crystal  theory  remark  rate constant k(25 °C) per path for hops along the step's lower edge [s⁻¹]  rate constant k(100 °C) per path for hops along the step's lower edge [s⁻¹]  rate constant k(250 °C) per path for hops along the step's lower edge [s⁻¹]  rate constant k(400 °C) per path for hops along the step's lower edge [s⁻¹]
isolated Sb atom adsorbed at the B-type ledge of Hf(0001) (triangular microfacet geometry)  transition-state theory on r2SCAN+rVV10 with PBEsol's prefactor  this method missed its lab check on barriers; the slab's magnetism may be an artefact  4100  230000  2.3e+07  2.9e+08
a single Pt adatom at a close-packed step of Rh(100)  transition-state theory on PBEsol  the same calculation in r2SCAN+rVV10 missed its lab check on barriers  3.3  850  470000  1.6e+07
a single Sb adatom at a close-packed step of Al(100)  transition-state theory on RPBE with r2SCAN+rVV10's prefactor  the same calculation in r2SCAN+rVV10 missed its lab check on barriers  1.5e+06  2.6e+07  6.7e+08  4.1e+09
Zn monomer at an A step (square microfacet) on Au(111)  transition-state theory on r2SCAN+rVV10  this method missed its lab check on barriers  3800  260000  3.1e+07  4.4e+08
Au monomer at an A step (square microfacet) on Ti(0001)  transition-state theory on r2SCAN+rVV10 with PBEsol's prefactor  this method missed its lab check on barriers  2e+07  1.9e+08  2.6e+09  1.1e+10
Zr monomer at a close-packed step on Ir(100)  transition-state theory on PBEsol with r2SCAN+rVV10's prefactor  the same calculation in r2SCAN+rVV10 missed its lab check on barriers  13  2600  1.1e+06  3.1e+07
a single Ag adatom at an A step (with a square microfacet) of Zn(0001)  transition-state theory on RPBE with r2SCAN+rVV10's prefactor  the same calculation in r2SCAN+rVV10 missed its lab check on barriers  5.7e+08  3e+09  2e+10  5.6e+10
a single Ag adatom at a close-packed step of Pt(100)  transition-state theory on r2SCAN+rVV10  this method missed its lab check on barriers; the program warned about an electronic state  4.4e+06  6.5e+07  1.4e+09  7.7e+09
Rh monomer at an A step (square microfacet) on Ni(111)  transition-state theory on RPBE  the same calculation in r2SCAN+rVV10 missed its lab check on barriers  8500  460000  4.3e+07  5.4e+08
Ag monomer at an A step (square microfacet) on Os(0001)  transition-state theory on RPBE with r2SCAN+rVV10's prefactor  the same calculation in r2SCAN+rVV10 missed its lab check on barriers  3.3e+07  3.3e+08  4.7e+09  2e+10
isolated magnesium adatom at an A step on Mg(0001)  transition-state theory on r2SCAN+rVV10  this method missed its lab check on barriers  2.4e+08  1.7e+09  1.5e+10  5.1e+10
W monomer at a close-packed step on V(110)  transition-state theory on r2SCAN+rVV10 with PBEsol's prefactor  this method missed its lab check on barriers; the adatom is metastable, as it's lower once it enters or rearranges the surface; the program warned about an electronic state  9.9e+06  1.1e+08  1.8e+09  8.2e+09
a single Bi adatom at an A step (with a square microfacet) of Cu(111)  transition-state theory on RPBE with r2SCAN+rVV10's prefactor  the same calculation in r2SCAN+rVV10 missed its lab check on barriers  1.3e+08  8.8e+08  7.6e+09  2.5e+10
Cr monomer at a close-packed step on W(110)  transition-state theory on RPBE with r2SCAN+rVV10's prefactor  the same calculation in r2SCAN+rVV10 missed its lab check on barriers; functionals disagree on its spin  560000  1.3e+07  4.3e+08  3.1e+09
Bi monomer at a close-packed step on Ta(110)  transition-state theory on RPBE with PBEsol's prefactor  the same calculation in r2SCAN+rVV10 missed its lab check on barriers  29000  1e+06  6.2e+07  5.9e+08
a single Mn adatom at a B step (with a triangular microfacet) of Ru(0001)  transition-state theory on r2SCAN+rVV10 with PBEsol's prefactor  this method missed its lab check on barriers; the program warned about an electronic state; the slab's magnetism may be an artefact  8e+07  6e+08  6.1e+09  2.2e+10